{"compound": "cubic gallium monoarsenide", "system": "Ga monovacancy, charge 0, spin 3/2, about C3v symmetry, nucleus: Ga with 4 As at 2.45 to 2.46 Å, 6.19 Å from the atom with the most spin, mean of 3 alike", "method": "DD-PBE0 on HSE06 geometries", "net spin within the atom's Voronoi cell [electrons]": 0.011}
{"compound": "elemental silicon-I", "system": "substitutional Co atom, charge -1, spin 1, about Cs symmetry, nucleus: Si with 1 Co at 2.33 Å and 3 Si at 2.34 to 2.37 Å, 2.33 Å from the atom with the most spin", "method": "r2SCAN on HSE06 geometries", "net spin within the atom's Voronoi cell [electrons]": -0.045}
{"compound": "4H-SiC", "space_group": "P63mc", "system": "Co on Si's site, 4H polytype, charge -1, spin 2, on the hexagonal site of Si, about Cs symmetry, nucleus: Co with 4 C at 1.98 to 2.00 Å, part of the defect and with the most spin", "method": "DD-PBE0 on HSE06 geometries", "remark": "the ground state is unsure", "net spin within the atom's Voronoi cell [electrons]": 2.712}
{"compound": "β-trisilicon tetranitride", "space_group": "P6_3/m", "system": "pair made of Ti substituting for Si and a N monovacancy, charge -2, spin 1/2, on the N site with 3 Si at a mean 1.74 Å, about Cs symmetry, nucleus: Si with 4 N at 1.67 to 1.75 Å, 2.99 Å from the atom with the most spin, mean of 2 alike", "method": "r2SCAN on HSE06 geometries", "net spin within the atom's Voronoi cell [electrons]": 0.003}
{"compound": "Si2N2O", "space_group": "Cmc21", "system": "vacancy of N next to a vacancy of Si, charge 0, spin 1/2, about C1 symmetry, nucleus: Si with 1 O at 1.62 Å and 3 N at 1.72 to 1.74 Å, 4.26 Å from the atom with the most spin", "method": "HSE", "net spin within the atom's Voronoi cell [electrons]": 0.000}
{"compound": "hafnium zirconate (HfZrO4)", "space_group": "Pc", "system": "Zr monovacancy, polar orthorhombic phase, Hf and Zr in alternate (001) planes, charge -1, spin 1/2, about C1 symmetry, nucleus: Hf with 7 O at 2.06 to 2.38 Å, 3.23 Å from the atom with the most spin", "method": "HSE", "remark": "the state is in doubt", "net spin within the atom's Voronoi cell [electrons]": -0.003, "atomic d spin population ρd (PAW sphere) [electrons]": -0.002}
{"compound": "zinc-blende SiGe", "space_group": "F-43m", "system": "interstitial Cu, an ordered alloy, charge 0, spin 1/2, about Td symmetry, nucleus: Si with 4 Ge at 2.41 to 2.44 Å and 1 Cu at 2.45 Å, 2.45 Å from the atom with the most spin, mean of 4 alike", "method": "HSE", "remark": "probably depends on the cell's size", "net spin within the atom's Voronoi cell [electrons]": 0.019, "local s-channel spin population (PAW-sphere projection) [electrons]": 0.003, "atomic d spin population ρd (PAW sphere) [electrons]": 0.004}
{"compound": "cubic gallium monophosphide", "system": "P monovacancy, charge +2, spin 1/2, about C3v symmetry, nucleus: Ga with 3 P at 2.31 Å, with the most spin, mean of 3 alike", "method": "DD-PBE0 on HSE06 geometries", "remark": "this charge is never the stable one", "net spin within the atom's Voronoi cell [electrons]": 0.172}
{"compound": "alpha-quartz silicon(IV) oxide", "system": "pair made of P substituting for Si and an O interstitial, charge 0, spin 1/2, about C2 symmetry, nucleus: Si with 4 O at 1.61 to 1.62 Å, 3.26 Å from the atom with the most spin, mean of 2 alike", "method": "DD-PBE0 on HSE06 geometries", "net spin within the atom's Voronoi cell [electrons]": 0.000}
{"compound": "wurtzite aluminium nitride", "system": "N interstitial, charge -2, spin 1/2, about Cs symmetry, nucleus: Al with 5 N at 1.92 to 2.06 Å, 1.97 Å from the atom with the most spin", "method": "PBEsol on HSE06 geometries", "remark": "this charge is never the stable one", "net spin within the atom's Voronoi cell [electrons]": 0.019}
{"compound": "monoclinic hafnium(IV) oxide", "space_group": "P2_1/c", "system": "W interstitial defect, charge -3, spin 1/2, about C1 symmetry, nucleus: Hf with 7 O at 2.05 to 2.24 Å, 4.4 Å from the atom with the most spin", "method": "DD-PBE0 on HSE06 geometries", "remark": "this charge is never the stable one", "net spin within the atom's Voronoi cell [electrons]": 0.007}
{"compound": "hafnium(IV) silicate (HfSiO4)", "space_group": "I4_1/amd", "system": "N substituting for O, charge +2, spin 1/2, about C1 symmetry, nucleus: Si with 3 O at 1.59 to 1.60 Å and 1 N at 1.84 Å, 1.84 Å from the atom with the most spin", "method": "DD-PBE0 on HSE06 geometries", "remark": "a lower, rearranged state exists", "net spin within the atom's Voronoi cell [electrons]": 0.000}